SevenNet-0 (machine-learned potential) gives a boron substitutional on silicon in TiSiO<sub>4</sub> in Cmmm, orthorhombic (1 in 4) an energy of substitution of 3.50 eV.